Calculated properties

[r2SCAN+rVV10//rev-vdW-DF2] CH3C(O)CHC(CH2)O adsorbed on Al/Cu-terminated η2-CuAl(001) (axes b < c < a) (remark: the same calculation in rev-vdW-DF2 missed its lab check): energy of formation from CH4(g), H2O(g) and H2(g) = 3.28 eV
[harmonic transition-state theory on rev-vdW-DF2] dissociation of adsorbed SiH4 into adsorbed SiH3 and adsorbed H on Ni-terminated δ-Ni2Si(100), axes ordered b < a < c, at a CH2CHCH2 precoverage of 2.9 nm⁻², in-plane cell area 1.05 nm² (remark: this method missed its lab check on clean surfaces' barriers; the layer rearranges into a higher form than its reference, and a lower one may exist; no saddle was found on the path): log10 k_b (s⁻¹ per site, unit coverages) at 300 °C = 11.7, log10 of the probability of reaction per impinging gas molecule at 300 °C, provided the layer does not block it = 0.0
[LAK on r2SCAN geometries] amorphous InGaZnO4 (cooled at 3 K/ps), O atom (bonded to 1 In, 1 Ga and 1 Zn; 3.30 Å from the defect) at an O vacancy with one H 2.1 Å away (charge -1; as H on metal; the missing O was bonded to 2 In, 1 Ga and 1 Zn; the metals nearest to the vacant site are In at 1.3 Å, In at 2.1 Å, Ga at 2.3 Å, Zn at 2.7 Å and Ga at 3.4 Å) (remark: such values missed their lab check; a learned potential made the glass; metals trap two of the electrons, and in HSE06 such forms are almost never as stable as charge +1): ¹⁷O QCC (C_Q) = 4.11 MHz
[harmonic transition-state theory on rev-vdW-DF2] surface reaction HCOOH_ads → HCOO_ads + H_ads on Rh(111) with 3.0 × 10¹⁴ cm⁻² of preadsorbed PF3, in-plane cell area 1.01 nm² (remark: this method missed its lab check on clean surfaces' barriers; any barrier to entering the layer is left out): log10 of the probability of reaction per impinging gas molecule at 300 °C, provided the layer does not block it = -0.1
[r2SCAN with half a core hole] amorphous In-Ga-Zn oxide (In:Ga:Zn = 5:1:3), O atom (of a hydroxyl; neighbours Zn at 2.02 Å (which has 4 O), Zn at 2.03 Å (4 O), Zn at 2.08 Å (4 O); H at 0.997 Å; 1.0 Å from the defect) at interstitial H (charge +1; as a hydroxyl; nearest metals Zn at 2.3 Å, Zn at 2.4 Å, Zn at 2.6 Å, In at 2.8 Å and Zn at 3.0 Å) (remark: such values missed their lab check; a learned potential made the glass): O K-edge onset energy relative to that of the same atom in the defect-free cell = 2.21 eV, O K-edge XAS spectral centroid relative to that of the same atom in the absence of the defect = 1.45 eV
[r2SCAN+rVV10 on rev-vdW-DF2 geometries] pristine (100) facet of Cu, ordered monolayer of the sulfonic acid C6H6O3S (R-SO3H → RSO3* + ½ H2, R = phenyl), 3.94 molecules per square nanometre, with 2 in the computational cell (remark: this kind of calculation missed its lab check; such changes were mostly too negative): work function change upon coating = -2.09 eV
[r2SCAN on HSE06 geometries] θ-Al2O3, substitutional magnesium impurity at the aluminum site, charge +1, spin 1, on the Al site with 6 O at a mean 1.93 Å, about Cs symmetry, nucleus: Al with 4 O at 1.73 to 1.83 Å, 1.83 Å from the atom with the most spin, mean of 2 alike: aluminum-27 nuclear quadrupole coupling eQV_zz/h = 8.81 MHz, atomic spin population (Voronoi partitioning) = -0.005 electrons
[r2SCAN ΔSCF on r2SCAN+rVV10 geometries] pristine (010) facet of Pnma NiSi (smallest lattice constant b), S atom (bonded to 4 F, and to 2 Si of the surface) of intact adsorbed SF4, adsorbed at a surface density of 0.89 × 10¹⁴ per cm² (remark: not checked against measurements; the thin slab distorts; the surface is metastable, as it has a lower form; at best metastable, as a reacted form is lower): work-function-corrected S 2p3/2 binding energy shift vs. S with 4 bonded F neighbours in SF4 vapour (Φ of the adsorbate-free surface added) = -5.73 eV, initial-state S 2p3/2 binding energy shift (vs. S bound to 4 F in gaseous SF4, work function of the adsorbate-free surface added) = -1.34 eV, final-state (FS) term of the S 2p3/2 CLS (ref. S bound to 4 F in SF4 gas, adsorbate-free surface WF added) = -4.39 eV
[rev-vdW-DF2] CH2CH2OH adsorbed on Ru(0001) precovered with 11.8 F per nm², 1.02 nm² cell: shortest interfacial C–Ru bond, adsorbate C to surface Ru = 2.15 Å, shortest interfacial O–Ru bond, adsorbate O to surface Ru = 2.08 Å, C-H bond length of the adsorbed species = 1.10 Å, r(C–C) within the adsorbate = 1.51 Å, C-O bond length of the adsorbed species = 1.46 Å, O-H bond length of the adsorbed species = 1.00 Å
[LAK on r2SCAN geometries] a-InGaZnO (In:Ga:Zn = 1:4:1), O atom (of a hydroxyl; neighbours Ga at 1.83 Å (which has 4 O), Zn at 2.01 Å (5 O); H at 1.008 Å; 1.01 Å from the defect) at interstitial H (charge +1; as a hydroxyl; nearest metals Ga at 2.3 Å, Ga at 2.4 Å, Zn at 2.5 Å, Zn at 2.6 Å and Ga at 3.1 Å) (remark: such values missed their lab check; a learned potential made the glass): ¹⁷O QCC (C_Q) = 5.23 MHz, quadrupolar asymmetry parameter η_Q = 0.60
[r2SCAN-D4//ωB97X-D3(BJ)] homogeneous gas-phase protolytic reaction between WHF5 and H2 producing WH2F4 and HF (remark: the same calculation in ωB97M-V missed its lab check on transition metals' reaction enthalpies): enthalpy of reaction at 298 K = 99.8 kJ mol⁻¹
[ωB97X-D3(BJ)] initial complex formed between MoO2Cl2 and CH3SH in the gas phase before protolytic cleavage to MoO2(CH3S)Cl and HCl, 2S+1 = 1: entropy with respect to the infinitely separated reactants (298 K, 1 bar) = -159.7 J/(mol K), Hirshfeld charge of the first reactant fragment = -0.29 e
[transition-state theory on r2SCAN+rVV10] Si0.5Ge0.5(100)-(2×1), with one H on each dimer atom, etch step (*Ge)(*Si)SiF2 + HF(g) + H2O(g) → (*Ge)SiF3 + *SiH + H2O(g) (HF breaking the Si-Si back bond, with H2O as the proton's relay; once the site has reacted with 1 HF), at the Si that starts bonded to F at 1.60, F at 1.61, Si at 2.35 and Ge at 2.39 Å, whose 2.35 Å bond breaks, 1.22 nm² cell (remark: this method missed its lab check on barriers; a lower path may exist; one random arrangement of the alloy): log10 of the rate constant in s⁻¹ for reaction from the adsorbed state at 25 °C = -8.0, log10 of the rate constant in s⁻¹ for reaction from the adsorbed state at 250 °C = 0.0, log10 of the rate constant in s⁻¹ for reaction from the adsorbed state at 600 °C = 4.1
[r2SCAN-D4//ωB97X-D3(BJ)] gas-phase oxidative addition Pt(CH3)2(cod) + HBr → PtH(CH3)2(cod)Br, cod: 1,5-cyclooctadiene (remark: the same calculation in ωB97M-V missed its lab check on activation energies): enthalpy of activation at 298 K (singlet pathway, from separated reactants) = 52.8 kJ mol⁻¹
[r2SCAN+rVV10] α-cristobalite SiO2(101) with 4.9 single silanols per nm², band of the O-H stretch of weakly hydrogen-bonded OH bonded to Si (the higher in wavenumber of 2 such; 2 modes per cell) at the reacting site before the step O-H* + SiH2I2 → O-SiH2I* + HI, 1.6 nm² cell (remark: such values missed their lab check in r2SCAN+rVV10): intensity-weighted average harmonic wavenumber = 3773 cm-1, harmonic frequency with H replaced by D = 2747 cm-1
[LDA on PBEsol geometries] AlRu [Pm-3m], Ge randomly substituted for Al, 25.0 defects per 100 lattice sites, i.e. 50% of the Al sublattice: N(E_F) = 0.52 states/(eV atom)